Relaxed structures from a DFT study of Se on C's site at the intrinsic stacking fault on (111) in C (Fd-3m)

They can include metastable forms, forms that only their symmetry keeps from distorting, and reference structures, such as a clean host or a free molecule. Many lattices were held, and may come from another functional. Learned potentials proposed many of the starting structures, and made any amorphous part.

A periodic cell with the fault and a point defect at one site (263 C and 1 Se atoms), relaxed in r2SCAN:
264
Lattice="7.5537 -4.3611 0 0 8.7223 0 0 0 22.6721" pbc="T T T"
Se 7.4 -4.273 0.098
C 3.798 -2.193 1.518
C 6.321 -2.231 1.501
C 5.06 -0.017 1.522
C 1.289 2.163 1.542
C 3.806 2.174 1.522
C 6.326 2.164 1.542
C 0.02 4.34 1.522
C 2.545 4.349 1.522
C 5.093 4.364 1.501
C 2.556 -0.013 1.553
C 1.29 6.516 1.553
C 0.136 -0.078 1.911
C 5.069 -2.926 2.028
C 6.326 -0.757 2.028
C 3.812 -0.743 2.047
C 5.064 1.438 2.044
C 1.287 3.618 2.044
C 3.819 3.623 2.028
C 2.55 5.793 2.047
C 0.054 1.429 2.134
C 2.553 1.441 2.051
C 6.344 3.6 2.133
C 0.029 5.791 2.051
C 1.354 -0.781 2.168
C 5.072 -2.928 3.585
C 6.329 -0.751 3.586
C 3.817 -0.749 3.6
C 2.556 1.436 3.6
C 5.066 1.434 3.593
C 0.042 1.451 3.642
C 1.292 3.618 3.593
C 3.815 3.617 3.586
C 6.319 3.6 3.642
C 0.034 5.791 3.6
C 2.558 5.792 3.6
C 1.347 -0.777 3.674
C 6.327 -3.652 4.125
C 5.074 -1.475 4.103
C 1.31 0.705 4.142
C 3.812 0.707 4.109
C 6.326 0.704 4.103
C 0.035 2.899 4.125
C 2.553 2.892 4.103
C 5.062 2.882 4.125
C 1.294 5.068 4.109
C 3.814 5.066 4.103
C 0.045 7.236 4.142
C 2.579 -1.489 4.154
C 5.069 -1.472 5.649
C 6.323 0.708 5.648
C 2.549 2.893 5.648
C 3.81 5.069 5.649
C 6.323 -3.65 5.657
C 2.566 -1.481 5.675
C 1.297 0.71 5.665
C 3.808 0.709 5.651
C 0.03 2.899 5.658
C 5.059 2.886 5.658
C 1.29 5.07 5.651
C 0.034 7.244 5.665
C 3.814 -2.202 6.174
C 6.324 -2.194 6.166
C 0.03 -0.017 6.168
C 2.553 -0.019 6.174
C 5.065 -0.017 6.161
C 1.289 2.168 6.167
C 3.803 2.163 6.166
C 6.321 2.161 6.167
C 0.028 4.348 6.166
C 2.548 4.345 6.161
C 5.063 4.343 6.166
C 1.293 6.521 6.174
C 3.805 -2.196 7.707
C 6.317 -2.192 7.702
C 0.022 -0.012 7.702
C 2.543 -0.013 7.706
C 5.058 -0.013 7.7
C 1.282 2.171 7.702
C 3.797 2.167 7.702
C 6.315 2.166 7.702
C 2.541 4.349 7.7
C 5.057 4.348 7.702
C 0.022 4.351 7.702
C 1.283 6.527 7.706
C 5.058 -2.92 8.217
C 1.28 -0.739 8.214
C 3.799 -0.739 8.216
C 6.315 -0.737 8.213
C 0.02 1.444 8.213
C 2.538 1.443 8.215
C 5.054 1.442 8.213
C 1.279 3.625 8.213
C 3.796 3.623 8.213
C 6.314 3.622 8.213
C 0.02 5.804 8.215
C 2.54 5.802 8.215
C 5.05 -2.915 9.749
C 1.271 -0.734 9.748
C 3.79 -0.734 9.748
C 6.307 -0.733 9.747
C 0.012 1.447 9.747
C 2.53 1.447 9.748
C 5.047 1.446 9.747
C 1.271 3.628 9.747
C 3.789 3.627 9.747
C 6.307 3.627 9.747
C 0.012 5.808 9.748
C 2.531 5.807 9.748
C 6.305 -3.64 10.264
C 2.528 -1.459 10.263
C 5.047 -1.459 10.264
C 1.269 0.722 10.263
C 3.787 0.721 10.264
C 6.304 0.721 10.263
C 0.01 2.903 10.263
C 2.528 2.902 10.263
C 5.045 2.902 10.263
C 1.269 5.083 10.264
C 3.787 5.082 10.264
C 0.01 7.263 10.263
C 6.296 -3.634 11.821
C 2.518 -1.454 11.82
C 5.037 -1.454 11.821
C 1.259 0.727 11.82
C 3.777 0.727 11.82
C 6.295 0.727 11.82
C 0.001 2.908 11.82
C 2.519 2.908 11.82
C 5.036 2.907 11.82
C 1.259 5.088 11.82
C 3.778 5.088 11.821
C 0 7.269 11.82
C 5.034 -2.906 12.341
C 7.552 -2.906 12.34
C 1.256 -0.725 12.339
C 3.775 -0.725 12.34
C 6.293 -0.725 12.34
C 2.516 1.455 12.34
C 5.034 1.455 12.34
C 7.552 1.455 12.34
C 1.258 3.636 12.34
C 3.775 3.635 12.34
C 6.293 3.636 12.34
C 2.516 5.816 12.34
C 5.025 -2.901 13.897
C 7.543 -2.9 13.897
C 1.247 -0.719 13.895
C 3.765 -0.72 13.896
C 6.284 -0.72 13.897
C 2.507 1.461 13.897
C 5.025 1.46 13.897
C 7.543 1.46 13.897
C 1.249 3.641 13.897
C 3.766 3.641 13.897
C 6.284 3.641 13.897
C 2.506 5.822 13.896
C 6.282 -3.626 14.413
C 2.501 -1.444 14.41
C 5.022 -1.445 14.411
C 7.542 -1.445 14.412
C 1.245 0.735 14.413
C 3.763 0.735 14.413
C 6.282 0.734 14.413
C 2.505 2.916 14.413
C 5.023 2.915 14.412
C 7.54 2.916 14.413
C 1.246 5.096 14.413
C 3.763 5.096 14.411
C 6.274 -3.622 15.947
C 2.492 -1.438 15.94
C 5.013 -1.439 15.943
C 7.534 -1.441 15.945
C 1.238 0.74 15.948
C 3.756 0.739 15.948
C 6.274 0.738 15.947
C 2.498 2.92 15.947
C 5.015 2.919 15.945
C 7.532 2.92 15.947
C 1.238 5.101 15.948
C 3.753 5.102 15.943
C 3.744 -2.161 16.446
C 7.532 -4.348 16.46
C 6.272 -2.164 16.454
C 2.493 0.015 16.459
C 5.013 0.014 16.459
C 7.532 0.012 16.459
C 1.238 2.195 16.458
C 3.756 2.194 16.459
C 6.272 2.192 16.458
C 2.495 4.375 16.459
C 5.011 4.374 16.454
C 1.234 6.557 16.459
C 7.525 -4.344 17.998
C 3.733 -2.155 17.971
C 6.261 -2.159 17.985
C 2.488 0.02 17.997
C 5.006 0.017 17.996
C 7.526 0.014 17.996
C 1.233 2.2 17.994
C 3.751 2.198 17.996
C 6.266 2.194 17.994
C 2.488 4.379 17.996
C 5 4.38 17.985
C 1.227 6.558 17.997
C 4.977 -2.873 18.464
C 7.526 -2.885 18.5
C 1.228 -0.709 18.515
C 3.741 -0.705 18.504
C 6.265 -0.709 18.507
C 2.493 1.475 18.507
C 5.008 1.469 18.511
C 7.524 1.465 18.507
C 6.261 3.647 18.5
C 1.232 3.652 18.511
C 3.746 3.652 18.507
C 2.481 5.836 18.504
C 4.961 -2.864 19.966
C 7.514 -2.877 20.031
C 3.74 -0.701 20.046
C 6.26 -0.707 20.047
C 2.496 1.48 20.044
C 7.521 1.46 20.044
C 3.743 3.655 20.047
C 6.249 3.654 20.031
C 2.478 5.834 20.046
C 1.23 -0.71 20.063
C 5.007 1.469 20.054
C 1.231 3.652 20.054
C 6.194 -3.576 20.454
C 4.988 -1.423 20.543
C 3.727 5.114 20.543
C 2.488 -1.436 20.573
C 7.525 -1.434 20.561
C 3.75 0.746 20.571
C 6.264 0.738 20.571
C 1.241 0.755 20.556
C 2.493 2.929 20.571
C 5.005 2.923 20.561
C 7.521 2.909 20.556
C 1.229 5.102 20.571
C 6.006 -3.467 21.867
C 2.497 -1.442 22.125
C 4.988 -1.413 22.102
C 7.53 -1.446 22.105
C 3.777 0.745 22.128
C 6.266 0.713 22.127
C 1.366 0.816 22.083
C 7.531 2.77 22.083
C 2.516 2.939 22.127
C 5.018 2.924 22.105
C 1.244 5.08 22.128
C 3.718 5.109 22.102
C 3.754 -2.167 22.635
C 6.225 -2.138 22.576
C 5.018 0.01 22.637
C 7.54 -0.004 22.641
C 1.27 2.217 22.646
C 3.773 2.195 22.641
C 6.269 2.153 22.646
C 2.5 4.372 22.637
C 4.964 4.401 22.576
C 2.534 0.01 22.653
C 1.258 6.523 22.653

A periodic cell with the fault and a point defect at one site (263 C and 1 Se atoms), relaxed in r2SCAN:
264
Lattice="7.5537 -4.3611 0 0 8.7223 0 0 0 22.6721" pbc="T T T"
Se 0.154 0.088 0.097
C 6.265 -2.199 1.541
C 2.462 0.002 1.499
C 5.009 -0.013 1.52
C 7.534 -0.022 1.521
C 1.234 2.129 1.499
C 3.757 2.168 1.517
C 2.495 4.343 1.52
C 1.229 6.524 1.541
C 3.749 6.534 1.521
C 6.265 2.154 1.552
C 4.999 4.347 1.552
C 7.419 4.282 1.911
C 3.735 -0.739 2.027
C 6.268 -0.744 2.043
C 2.486 1.434 2.027
C 5.005 1.431 2.046
C 7.526 1.429 2.05
C 1.228 3.603 2.027
C 3.742 3.617 2.046
C 2.491 5.798 2.043
C 7.5 -2.933 2.132
C 5.002 5.801 2.05
C 1.211 7.96 2.132
C 6.201 3.579 2.167
C 7.513 -2.911 3.641
C 3.74 -0.745 3.584
C 6.263 -0.744 3.592
C 2.483 1.432 3.584
C 4.997 1.429 3.599
C 7.521 1.429 3.599
C 1.226 3.609 3.584
C 3.737 3.611 3.599
C 2.488 5.794 3.592
C 4.999 5.797 3.599
C 1.236 7.961 3.641
C 6.208 3.583 3.673
C 5.002 -1.47 4.102
C 7.52 -1.464 4.124
C 1.228 0.708 4.123
C 3.741 0.704 4.102
C 6.261 0.706 4.108
C 2.481 2.885 4.102
C 7.51 2.874 4.14
C 1.229 5.065 4.102
C 3.743 5.067 4.108
C 6.245 5.065 4.141
C 2.493 7.242 4.124
C 4.975 2.872 4.152
C 5.006 -1.469 5.646
C 3.745 0.707 5.648
C 2.486 2.888 5.648
C 1.232 5.068 5.646
C 7.525 -1.464 5.657
C 1.232 0.71 5.656
C 6.265 0.709 5.65
C 4.989 2.879 5.673
C 7.522 2.882 5.664
C 3.747 5.069 5.65
C 6.258 5.071 5.664
C 2.496 7.246 5.656
C 6.266 -2.194 6.166
C 2.492 -0.019 6.164
C 5.007 -0.017 6.16
C 7.527 -0.014 6.165
C 1.231 2.166 6.164
C 3.741 2.159 6.173
C 6.262 2.159 6.173
C 2.49 4.343 6.16
C 5.002 4.341 6.173
C 7.525 4.343 6.167
C 1.234 6.521 6.166
C 3.752 6.524 6.165
C 6.273 -2.191 7.701
C 2.498 -0.014 7.701
C 5.015 -0.013 7.699
C 7.534 -0.011 7.701
C 1.238 2.168 7.701
C 3.75 2.164 7.705
C 6.272 2.165 7.704
C 2.497 4.347 7.699
C 5.012 4.347 7.704
C 7.533 4.348 7.701
C 1.24 6.527 7.701
C 3.759 6.528 7.7
C 7.535 -2.919 8.211
C 3.759 -0.739 8.212
C 6.276 -0.737 8.212
C 2.497 1.441 8.215
C 5.015 1.44 8.214
C 7.535 1.442 8.214
C 1.24 3.623 8.212
C 3.756 3.621 8.214
C 6.275 3.622 8.213
C 2.501 5.802 8.212
C 5.017 5.803 8.214
C 1.241 7.983 8.211
C 7.543 -2.915 9.746
C 3.766 -0.735 9.746
C 6.284 -0.734 9.746
C 2.505 1.445 9.748
C 5.024 1.445 9.747
C 7.543 1.446 9.747
C 1.248 3.627 9.746
C 3.765 3.626 9.747
C 6.284 3.627 9.746
C 2.508 5.807 9.746
C 5.025 5.808 9.747
C 1.248 7.987 9.746
C 5.027 -1.46 10.262
C 7.545 -1.46 10.262
C 1.25 0.72 10.263
C 3.768 0.72 10.263
C 6.286 0.721 10.262
C 2.509 2.901 10.263
C 5.027 2.901 10.262
C 7.545 2.901 10.262
C 1.251 5.082 10.262
C 3.768 5.082 10.262
C 6.286 5.082 10.262
C 2.51 7.262 10.262
C 6.296 -3.635 11.819
C 2.519 -1.455 11.819
C 5.036 -1.455 11.819
C 1.259 0.726 11.819
C 3.777 0.726 11.819
C 6.295 0.726 11.819
C 0 2.907 11.819
C 2.518 2.906 11.82
C 5.037 2.906 11.819
C 1.26 5.087 11.819
C 3.778 5.087 11.819
C 0.001 7.268 11.819
C 5.039 -2.907 12.339
C 1.262 -0.727 12.339
C 3.78 -0.727 12.339
C 6.297 -0.726 12.339
C 0.003 1.454 12.339
C 2.521 1.454 12.339
C 5.039 1.454 12.339
C 1.262 3.635 12.339
C 3.78 3.635 12.339
C 6.299 3.635 12.338
C 0.003 5.815 12.339
C 2.521 5.815 12.339
C 5.048 -2.902 13.896
C 1.271 -0.722 13.896
C 3.789 -0.722 13.895
C 6.306 -0.721 13.896
C 0.012 1.46 13.896
C 2.53 1.459 13.896
C 5.049 1.46 13.895
C 1.271 3.64 13.895
C 3.79 3.64 13.895
C 6.308 3.64 13.894
C 0.012 5.82 13.896
C 2.53 5.82 13.896
C 6.309 -3.627 14.412
C 2.532 -1.448 14.411
C 5.049 -1.447 14.412
C 1.273 0.734 14.412
C 3.792 0.734 14.41
C 6.309 0.734 14.412
C 0.013 2.915 14.411
C 2.533 2.915 14.41
C 5.053 2.916 14.409
C 1.273 5.094 14.412
C 3.791 5.095 14.412
C 0.015 7.275 14.412
C 6.316 -3.622 15.946
C 2.539 -1.444 15.944
C 5.056 -1.442 15.946
C 1.281 0.738 15.946
C 3.801 0.739 15.942
C 6.317 0.738 15.947
C 0.02 2.919 15.944
C 2.542 2.92 15.942
C 5.062 2.921 15.939
C 1.28 5.098 15.946
C 3.799 5.099 15.947
C 0.022 7.279 15.946
C 3.81 2.198 16.445
C 3.799 -2.169 16.458
C 6.316 -2.167 16.457
C 0.023 0.012 16.459
C 2.543 0.011 16.453
C 5.06 0.013 16.458
C 1.282 2.195 16.453
C 6.321 2.194 16.457
C 0.023 4.372 16.458
C 2.542 4.374 16.458
C 5.062 4.375 16.457
C 1.283 6.551 16.457
C 3.803 -2.165 17.995
C 6.321 -2.163 17.993
C 0.029 0.016 17.996
C 2.554 0.018 17.984
C 5.066 0.016 17.995
C 1.293 2.201 17.984
C 3.822 2.205 17.97
C 6.327 2.196 17.996
C 0.028 4.374 17.995
C 2.548 4.377 17.995
C 5.066 4.379 17.996
C 1.289 6.553 17.993
C 5.061 -2.888 18.506
C 1.293 -0.715 18.499
C 3.808 -0.71 18.506
C 6.322 -0.711 18.51
C 0.028 1.475 18.499
C 2.577 1.487 18.463
C 5.073 1.473 18.503
C 1.29 3.651 18.506
C 3.814 3.655 18.502
C 6.326 3.651 18.514
C 0.031 5.825 18.506
C 2.547 5.829 18.51
C 5.058 -2.883 20.043
C 1.306 -0.708 20.029
C 3.811 -0.707 20.046
C 0.041 1.483 20.03
C 2.594 1.496 19.965
C 5.077 1.472 20.045
C 1.294 3.652 20.046
C 3.814 3.659 20.045
C 0.034 5.82 20.043
C 6.323 -0.71 20.053
C 6.324 3.65 20.062
C 2.548 5.829 20.053
C 1.361 0.784 20.452
C 3.828 0.752 20.542
C 2.566 2.937 20.542
C 6.313 -3.607 20.554
C 2.55 -1.439 20.56
C 5.061 -1.433 20.57
C 6.325 0.739 20.57
C 0.03 2.926 20.56
C 5.066 2.924 20.572
C 1.29 5.098 20.57
C 3.804 5.106 20.57
C 0.034 7.269 20.554
C 1.548 0.893 21.866
C 6.188 -3.547 22.082
C 2.537 -1.438 22.104
C 5.039 -1.423 22.125
C 3.836 0.747 22.101
C 6.311 0.717 22.127
C 0.024 2.914 22.104
C 2.566 2.947 22.101
C 5.057 2.918 22.124
C 1.288 5.073 22.125
C 3.778 5.104 22.127
C 0.024 7.13 22.082
C 3.782 -2.168 22.64
C 6.284 -2.145 22.644
C 2.59 0.038 22.575
C 5.054 0.01 22.636
C 1.33 2.222 22.575
C 3.8 2.193 22.633
C 0.015 4.356 22.64
C 2.537 4.37 22.636
C 1.286 6.513 22.644
C 6.296 2.161 22.652
C 5.021 4.37 22.652

A periodic cell with the fault and a point defect at one site (263 C and 1 Se atoms), relaxed in r2SCAN:
264
Lattice="7.5537 -4.3611 0 0 8.7223 0 0 0 22.6721" pbc="T T T"
Se 0.001 8.544 0.095
C 3.769 -2.153 1.519
C 2.518 0.034 1.539
C 5.04 0.029 1.519
C 3.787 2.208 1.519
C 6.327 2.228 1.498
C 0.001 4.384 1.515
C 2.516 4.39 1.519
C 5.037 4.396 1.54
C 1.229 6.589 1.498
C 6.289 -2.142 1.551
C 1.267 2.219 1.551
C 0.001 0.156 1.909
C 5.03 -2.872 2.048
C 3.777 -0.695 2.041
C 6.292 -0.689 2.044
C 2.525 1.489 2.048
C 5.048 1.495 2.025
C 1.264 3.672 2.044
C 3.778 3.666 2.041
C 0.001 5.852 2.025
C 2.508 5.857 2.026
C 1.265 -0.668 2.131
C 6.29 3.693 2.131
C 0.001 1.563 2.165
C 5.033 -2.867 3.597
C 1.278 -0.69 3.64
C 3.78 -0.691 3.59
C 6.295 -0.682 3.597
C 2.523 1.494 3.597
C 5.041 1.494 3.582
C 1.261 3.68 3.597
C 3.776 3.67 3.59
C 6.278 3.671 3.64
C 0.001 5.855 3.582
C 2.515 5.856 3.583
C 0.001 1.554 3.671
C 6.29 -3.58 4.139
C 2.528 -1.42 4.122
C 5.037 -1.414 4.106
C 1.266 0.781 4.139
C 3.782 0.764 4.1
C 6.296 0.769 4.1
C 2.519 2.947 4.106
C 5.027 2.941 4.122
C 1.26 5.13 4.1
C 3.774 5.125 4.1
C 0.001 7.304 4.122
C 0.001 2.977 4.151
C 5.037 -1.419 5.649
C 3.781 0.76 5.645
C 6.296 0.764 5.646
C 2.519 2.943 5.649
C 1.26 5.125 5.646
C 3.776 5.121 5.645
C 6.291 -3.594 5.662
C 2.526 -1.424 5.655
C 1.265 0.767 5.663
C 5.03 2.937 5.655
C 0.001 2.962 5.672
C 0.001 7.3 5.654
C 3.781 -2.151 6.163
C 6.295 -2.142 6.171
C 0.001 0.034 6.165
C 2.523 0.032 6.164
C 5.038 0.033 6.158
C 1.261 2.22 6.171
C 3.776 2.211 6.163
C 6.294 2.212 6.163
C 0.001 4.403 6.171
C 2.519 4.394 6.158
C 5.033 4.393 6.164
C 1.263 6.573 6.163
C 3.78 -2.158 7.699
C 6.295 -2.153 7.703
C 0.002 0.025 7.699
C 2.522 0.024 7.699
C 5.038 0.025 7.697
C 1.262 2.208 7.703
C 3.777 2.203 7.699
C 6.295 2.205 7.699
C 0.002 4.392 7.704
C 2.519 4.386 7.697
C 5.035 4.385 7.699
C 1.262 6.566 7.699
C 5.037 -2.886 8.212
C 1.262 -0.705 8.21
C 3.78 -0.706 8.21
C 6.296 -0.702 8.213
C 0.002 1.477 8.212
C 2.52 1.475 8.212
C 5.037 1.475 8.21
C 1.261 3.659 8.213
C 3.777 3.655 8.21
C 6.296 3.656 8.21
C 0.002 5.839 8.214
C 2.52 5.836 8.21
C 5.038 -2.895 9.745
C 1.261 -0.714 9.744
C 3.779 -0.714 9.745
C 6.296 -0.713 9.746
C 0.002 1.467 9.745
C 2.52 1.466 9.745
C 5.037 1.466 9.745
C 1.261 3.648 9.746
C 3.778 3.647 9.744
C 6.296 3.647 9.744
C 0.002 5.829 9.746
C 2.52 5.828 9.745
C 6.297 -3.624 10.261
C 2.52 -1.444 10.26
C 5.038 -1.444 10.261
C 1.261 0.737 10.261
C 3.779 0.737 10.261
C 6.297 0.738 10.261
C 0.002 2.918 10.261
C 2.52 2.918 10.261
C 5.037 2.917 10.26
C 1.261 5.099 10.261
C 3.779 5.098 10.261
C 0.002 7.279 10.261
C 6.296 -3.635 11.818
C 2.52 -1.454 11.818
C 5.038 -1.454 11.818
C 1.261 0.726 11.818
C 3.779 0.726 11.818
C 6.296 0.727 11.818
C 0.002 2.907 11.817
C 2.52 2.907 11.818
C 5.037 2.907 11.818
C 1.261 5.088 11.818
C 3.779 5.087 11.818
C 0.002 7.268 11.818
C 3.779 -0.73 12.337
C 6.297 -0.73 12.337
C 0.002 1.45 12.337
C 2.52 1.45 12.338
C 5.037 1.451 12.337
C 1.261 3.631 12.337
C 3.779 3.631 12.338
C 6.296 3.631 12.338
C 0.002 5.812 12.338
C 2.52 5.812 12.337
C 5.038 5.811 12.338
C 1.261 7.992 12.338
C 3.779 -0.74 13.894
C 6.296 -0.742 13.893
C 0.002 1.438 13.893
C 2.52 1.44 13.895
C 5.037 1.44 13.894
C 1.261 3.619 13.893
C 3.778 3.621 13.894
C 6.296 3.621 13.894
C 0.002 5.801 13.894
C 2.52 5.801 13.894
C 5.037 5.801 13.895
C 1.261 7.982 13.894
C 5.038 -1.47 14.411
C 1.261 0.71 14.41
C 3.779 0.711 14.41
C 6.296 0.709 14.409
C 0.002 2.887 14.407
C 2.52 2.891 14.411
C 5.037 2.891 14.41
C 1.261 5.071 14.409
C 3.778 5.072 14.41
C 6.296 5.071 14.41
C 0.002 7.252 14.41
C 2.52 7.253 14.41
C 5.037 -1.479 15.945
C 1.261 0.701 15.945
C 3.779 0.703 15.944
C 6.296 0.699 15.941
C 0.002 2.877 15.938
C 2.52 2.882 15.945
C 5.036 2.883 15.943
C 1.261 5.06 15.94
C 3.778 5.064 15.945
C 6.296 5.062 15.945
C 0.002 7.243 15.944
C 2.521 7.244 15.942
C 0.002 4.322 16.444
C 6.296 -2.21 16.456
C 2.522 -0.026 16.455
C 5.037 -0.028 16.456
C 1.261 2.151 16.456
C 3.779 2.155 16.456
C 6.294 2.152 16.451
C 2.519 4.333 16.456
C 5.035 4.335 16.456
C 1.263 6.513 16.451
C 3.778 6.516 16.456
C 0.002 8.696 16.457
C 6.294 -2.217 17.994
C 2.523 -0.033 17.991
C 5.037 -0.035 17.993
C 1.262 2.144 17.994
C 3.78 2.149 17.993
C 6.295 2.14 17.982
C 0.001 4.309 17.968
C 2.519 4.326 17.993
C 5.034 4.328 17.991
C 1.262 6.501 17.982
C 3.777 6.51 17.993
C 0.001 8.688 17.995
C 3.78 -0.76 18.508
C 6.295 -0.77 18.501
C 0.001 1.417 18.512
C 2.525 1.421 18.504
C 5.037 1.418 18.504
C 1.261 3.591 18.501
C 3.777 3.601 18.508
C 6.291 3.598 18.497
C 0.001 5.746 18.461
C 2.519 5.779 18.504
C 5.032 5.782 18.504
C 1.266 7.959 18.497
C 6.292 -0.772 20.043
C 2.531 1.421 20.041
C 5.038 1.413 20.044
C 1.264 3.589 20.043
C 6.29 3.584 20.028
C 0.001 5.727 19.963
C 2.518 5.774 20.044
C 5.026 5.782 20.041
C 1.266 7.945 20.028
C 3.779 -0.761 20.051
C 0.001 1.42 20.06
C 3.777 3.601 20.051
C 6.293 0.67 20.54
C 1.263 5.031 20.54
C 0.001 7.151 20.451
C 5.034 -1.487 20.568
C 1.276 0.697 20.553
C 3.784 0.694 20.568
C 0.001 2.872 20.57
C 2.522 2.874 20.568
C 5.035 2.872 20.558
C 3.772 5.055 20.568
C 6.281 5.058 20.553
C 2.521 7.233 20.558
C 0.001 6.934 21.864
C 5.022 -1.463 22.125
C 3.804 0.708 22.124
C 6.285 0.665 22.099
C 1.391 0.775 22.08
C 0.001 2.883 22.122
C 2.534 2.898 22.125
C 5.042 2.883 22.102
C 1.272 5.026 22.099
C 3.752 5.07 22.124
C 6.165 5.136 22.08
C 2.514 7.244 22.102
C 2.556 -0.009 22.643
C 5.037 -0.022 22.635
C 6.294 2.098 22.573
C 3.788 2.169 22.638
C 0.001 4.334 22.632
C 2.519 4.339 22.634
C 5 4.352 22.643
C 1.262 6.459 22.573
C 3.768 6.531 22.638
C 6.279 -2.173 22.65
C 1.277 2.189 22.65
